| formula | case | method | remark | result |
|---|---|---|---|---|
| (101) face of α-cristobalite (SiO2) bearing 4.9 single silanol groups per square nanometer | reaction O-H* + MoOCl4 → O-MoOCl3* + HCl, 1.63 nm² of surface per supercell | HSE06-D3(BJ)//r²SCAN+rVV10 | not checked against measurements | reaction energy before product desorption, relative to the separated reactants -0.81 eV; overall reaction energy, separated reactants to separated products -0.36 eV; E_des of the gaseous product 0.46 eV |
| (CH3)3CNH_ads → (CH3)3CN_ads + H_ads on silicon-terminated Mo5Si3(110) | - | rev-vdW-DF2 | not checked against measurements | reaction energy for separately adsorbed reactants and products -0.33 eV |
| SiCl2I* dissociation to SiCl2* + I* on Si-terminated IrSi(011) (cell axes ordered b < a < c) | - | r²SCAN+rVV10//rev-vdW-DF2 | not checked against measurements | reaction energy for separately adsorbed reactants and products -0.74 eV |
| Si(100)-(2×1) passivated with one F per dimer atom (two per dimer) | etch step (*Si)2(*SiF)Si• + F2(g) → (*Si)2(*SiF)SiF + F(g) (the dangling bond taking F from F2), periodic surface cell, 1.18 nm² in area | rev-vdW-DF2//r²SCAN+rVV10 | not checked against measurements; other bonds change too; the path was followed in a higher electronic state | reaction energy to the adsorbed products, referenced to the separated reactants, excluding desorption -7.39 eV; desorption energy of the volatile product 3.83 eV |
| CH3CCH2_ads → CH2CCH2_ads + H_ads on silicon-terminated NiSi2(111) | - | r²SCAN+rVV10//rev-vdW-DF2 | not checked against measurements | reaction energy for separately adsorbed reactants and products -0.15 eV |
| the reaction SiHCl2* → SiCl2* + H* on W(110) | - | rev-vdW-DF2 | not checked against measurements | reaction energy for separately adsorbed reactants and products -0.19 eV |
| CHCCH* dissociation to CHC* and CH* on the silicon-terminated hexagonal MoSi2(10-11) surface | - | RPBE//rev-vdW-DF2 | not checked against measurements | reaction energy for separately adsorbed reactants and products 0.48 eV |
| pristine Mo(110) | reaction MoCl5 → MoCl4* + Cl* at a full inhibitor layer of N,N-dimethylaniline (bound by PhNMe2 → C8H10N* + ½ H2; 2.0 per nm²), less one molecule per cell,, 1.54 nm² of surface per supercell | rev-vdW-DF2//r²SCAN+rVV10 | not checked against measurements; other bonds change too | reaction energy before product desorption, relative to the separated reactants -7.12 eV |
| dissociation of adsorbed SiOH into adsorbed OH and Si on Ru(10-11) | - | r²SCAN+rVV10//rev-vdW-DF2 | not checked against measurements | reaction energy for separately adsorbed reactants and products 0.35 eV |
| loss of one I atom from adsorbed Al(CH3)I to the Al/Sc-terminated Al3Sc(111) surface, leaving Al(CH3)* and I* | - | rev-vdW-DF2 | this method puts whole depositions too far uphill | reaction energy for separately adsorbed reactants and products -0.13 eV |
| hfac* → CF2C(O)CHC(CF3)O* + F* on the Cu(111) surface | hfac: hexafluoroacetylacetonate | optB88-vdW//rev-vdW-DF2 | not checked against measurements | reaction energy for separately adsorbed reactants and products 0.12 eV |
| OH-terminated amorphous HfO2 (6.7 OH nm⁻²) | reaction [I]* + Hf(NMe2)4 → NMe2* + [I]Hf(NMe2)3 (Hf(NMe2)4 = tetrakis(dimethylamido)hafnium) at a full inhibitor layer of iodoethane (bound by EtI → C2H5* + I*; 1.7 per nm²), 1.19 nm² of surface per supercell | ωB97M-V//r²SCAN+rVV10 | not checked against measurements; one patch of a glass that a learned potential made; other bonds change too | overall reaction energy, separated reactants to separated products -0.77 eV |
| the reaction MoO2Br2* → MoOBr2* + O* on Mo/N-terminated β-Mo2N(001) | - | rev-vdW-DF2 | this method puts whole depositions too far uphill | reaction energy for separately adsorbed reactants and products 1.30 eV |
| surface reaction Al(N(CH3)2)3I(ads) → Al(N(CH3)2)2I(ads) + N(CH3)2(ads) on aluminum-terminated Al3Ta(110) | - | RPBE//rev-vdW-DF2 | this method puts whole depositions too far uphill | reaction energy for separately adsorbed reactants and products -1.31 eV |
| dissociation of adsorbed AlHCl2 into adsorbed AlCl2 and H on Rh(111) | - | r²SCAN+rVV10//rev-vdW-DF2 | this method puts whole depositions too far uphill; the slab's lower magnetic state isn't used | reaction energy for separately adsorbed reactants and products -0.01 eV |
| amorphous Si3N4 with surface densities of 4.3 NH2 and 4.3 NH per nm² | reaction N-H* + HfCl4 → N-HfCl3* + HCl at a full inhibitor layer of butyltrihydroxysilane (bound by Si(nBu)(OH)3 + NH2* → SiC4H11O3* + NH3; 3.4 per nm²), less one molecule per cell,, 1.16 nm² of surface per supercell | HSE06-D3(BJ)//r²SCAN+rVV10 | not checked against measurements; its edge-sharing tetrahedra may be unusually reactive; one patch of a glass that a learned potential made; the reference layer relaxed to a lower form; the slab has a lower form | reaction energy before product desorption, relative to the separated reactants -0.10 eV |